DFT results

With r2SCAN+rVV10, we obtain for CaC12 (space group P6/mmm, No. 191) a Ca 3d contribution to N(EF) in states per eV per Ca atom of 0.60 and a C 2p contribution to N(EF) in states per eV per C atom of 0.12.
With DFT-r2SCAN, we obtain for MnAg5Au6 (space group Immm, No. 71) a Mn 3d contribution to N(EF) in states per eV per Mn atom of 0.30, an Ag 4d contribution to N(EF) in states per eV per Ag atom of 0.042 and an Au 5d contribution to N(EF) in states per eV per Au atom of 0.088.
With DFT-r2SCAN, we obtain for MnNi3Rh4 (space group Pmma, No. 51) a Mn 3d contribution to N(EF) in states per eV per Mn atom of 0.42, a Ni 3d contribution to N(EF) in states per eV per Ni atom of 1.09 and a Rh 4d contribution to N(EF) in states per eV per Rh atom of 0.98.
Calculations on Cu5Ge2Te7 (space group C2, No. 5) with r2SCAN+rVV10 yield a Cu 3d contribution to N(EF) in states per eV per Cu atom of 0.22, a Ge 4s contribution to N(EF) in states per eV per Ge atom of 0.014, a Ge 4p contribution to N(EF) in states per eV per Ge atom of 0.052, a Te 5s contribution to N(EF) in states per eV per Te atom of 0.006 and a Te 5p contribution to N(EF) in states per eV per Te atom of 0.35.
Calculations on YZrPt2 (space group P21/m, No. 11) with DFT-r2SCAN yield an Y 4d contribution to N(EF) in states per eV per Y atom of 0.80, a Zr 4d contribution to N(EF) in states per eV per Zr atom of 1.08 and a Pt 5d contribution to N(EF) in states per eV per Pt atom of 0.14.
Calculations on Ti3Ni5 (space group Ibam) with DFT-r2SCAN yield a Ti 3d contribution to N(EF) in states per eV per Ti atom of 0.71 and a Ni 3d contribution to N(EF) in states per eV per Ni atom of 0.33.
With DFT-r2SCAN, we obtain for barium digermanide (space group P-3m1, No. 164) a Ba 5d contribution to N(EF) in states per eV per Ba atom of 0.11, a Ge 4s contribution to N(EF) in states per eV per Ge atom of 0.019 and a Ge 4p contribution to N(EF) in states per eV per Ge atom of 0.061.
With DFT-r2SCAN, we obtain for La4FeRu3As4O4 (space group P-4m2, No. 115) a La 5d contribution to N(EF) in states per eV per La atom of 0.044, a La 4f contribution to N(EF) in states per eV per La atom of 0.009, a Fe 3d contribution to N(EF) in states per eV per Fe atom of 0.26, a Ru 4d contribution to N(EF) in states per eV per Ru atom of 0.49, an As 4s contribution to N(EF) in states per eV per As atom of 0.002 and an As 4p contribution to N(EF) in states per eV per As atom of 0.081.
Calculations on PtSbP (space group P21/c, No. 14) with DFT-r2SCAN yield a Pt 5d contribution to N(EF) in states per eV per Pt atom of 0.053, a Sb 5s contribution to N(EF) in states per eV per Sb atom of 0.018, a Sb 5p contribution to N(EF) in states per eV per Sb atom of 0.068 and a P 3p contribution to N(EF) in states per eV per P atom of 0.070.
With DFT-r2SCAN, we obtain for Ti2Pt2Ag (space group P4/mbm, No. 127) a Ti 3d contribution to N(EF) in states per eV per Ti atom of 1.10, a Pt 5d contribution to N(EF) in states per eV per Pt atom of 0.19 and an Ag 4d contribution to N(EF) in states per eV per Ag atom of 0.055.
Calculations on Sr2Al7Sn (space group P-4m2, No. 115) with DFT-r2SCAN yield a Sr 4d contribution to N(EF) in states per eV per Sr atom of 0.18, an Al 3p contribution to N(EF) in states per eV per Al atom of 0.19, a Sn 5s contribution to N(EF) in states per eV per Sn atom of 0.089 and a Sn 5p contribution to N(EF) in states per eV per Sn atom of 0.17.
Calculations on MgRh4Ir3 (space group C2/m, No. 12) with DFT-r2SCAN yield a Rh 4d contribution to N(EF) in states per eV per Rh atom of 0.88 and an Ir 5d contribution to N(EF) in states per eV per Ir atom of 0.84.
With DFT-r2SCAN, we obtain for Sc5IrZn4 (space group P4/mmm, No. 123) a Sc 3d contribution to N(EF) in states per eV per Sc atom of 0.93, an Ir 5d contribution to N(EF) in states per eV per Ir atom of 0.64 and a Zn 3d contribution to N(EF) in states per eV per Zn atom of 0.019.
Calculations on CsSn4O8 (space group I4/m, No. 87) with DFT-r2SCAN yield a Sn 5s contribution to N(EF) in states per eV per Sn atom of 0.13, a Sn 5p contribution to N(EF) in states per eV per Sn atom of 0.025 and an O 2p contribution to N(EF) in states per eV per O atom of 0.049.
With DFT-r2SCAN, we obtain for Ti2VCo3 (space group P-3m1, No. 164) a Ti 3d contribution to N(EF) in states per eV per Ti atom of 0.74, a V 3d contribution to N(EF) in states per eV per V atom of 1.32 and a Co 3d contribution to N(EF) in states per eV per Co atom of 0.26.
Calculations on Sr2PdAs2 (space group C2/m) with r2SCAN+rVV10 yield a Sr 4d contribution to N(EF) in states per eV per Sr atom of 0.23, a Pd 4d contribution to N(EF) in states per eV per Pd atom of 0.45, an As 4s contribution to N(EF) in states per eV per As atom of 0.011 and an As 4p contribution to N(EF) in states per eV per As atom of 0.57.
Calculations on BaAg2Cl6 (space group Immm, No. 71) with r2SCAN+rVV10 yield an Ag 4d contribution to N(EF) in states per eV per Ag atom of 0.50, a Ba 5d contribution to N(EF) in states per eV per Ba atom of 0.023 and a Cl 3p contribution to N(EF) in states per eV per Cl atom of 0.31.
Calculations on Ca2In5Sn (space group Pbam, No. 55) with DFT-r2SCAN yield a Ca 3d contribution to N(EF) in states per eV per Ca atom of 0.39, an In 5s contribution to N(EF) in states per eV per In atom of 0.10, an In 5p contribution to N(EF) in states per eV per In atom of 0.34, a Sn 5s contribution to N(EF) in states per eV per Sn atom of 0.087 and a Sn 5p contribution to N(EF) in states per eV per Sn atom of 0.38.
With DFT-r2SCAN, we obtain for CrNiPt6 (space group P4/mmm, No. 123) a Cr 3d contribution to N(EF) in states per eV per Cr atom of 1.22, a Ni 3d contribution to N(EF) in states per eV per Ni atom of 1.85 and a Pt 5d contribution to N(EF) in states per eV per Pt atom of 1.06.
With DFT-r2SCAN, we obtain for Sr2Sn3Ge (space group Imm2) a Sr 4d contribution to N(EF) in states per eV per Sr atom of 0.27, a Sn 5s contribution to N(EF) in states per eV per Sn atom of 0.067, a Sn 5p contribution to N(EF) in states per eV per Sn atom of 0.30, a Ge 4s contribution to N(EF) in states per eV per Ge atom of 0.089 and a Ge 4p contribution to N(EF) in states per eV per Ge atom of 0.28.
Calculations on Ag7Zn3Al2 (space group P-1, No. 2) with DFT-r2SCAN yield an Ag 4d contribution to N(EF) in states per eV per Ag atom of 0.040, a Zn 3d contribution to N(EF) in states per eV per Zn atom of 0.006 and an Al 3p contribution to N(EF) in states per eV per Al atom of 0.41.
Calculations on La3Cu9Zn2 (space group Immm) with DFT-r2SCAN yield a La 5d contribution to N(EF) in states per eV per La atom of 0.86, a La 4f contribution to N(EF) in states per eV per La atom of 0.11, a Cu 3d contribution to N(EF) in states per eV per Cu atom of 0.071 and a Zn 3d contribution to N(EF) in states per eV per Zn atom of 0.008.
With r2SCAN+rVV10, we obtain for La4BiPSe2 (space group P2/m) a La 5d contribution to N(EF) in states per eV per La atom of 0.64, a La 4f contribution to N(EF) in states per eV per La atom of 0.11, a Bi 6s contribution to N(EF) in states per eV per Bi atom of 0.001, a Bi 6p contribution to N(EF) in states per eV per Bi atom of 0.12, a P 3p contribution to N(EF) in states per eV per P atom of 0.063 and a Se 4p contribution to N(EF) in states per eV per Se atom of 0.057.
Calculations on Ni2Ir (space group Cmcm, No. 63) with DFT-r2SCAN yield a Ni 3d contribution to N(EF) in states per eV per Ni atom of 1.28 and an Ir 5d contribution to N(EF) in states per eV per Ir atom of 1.09.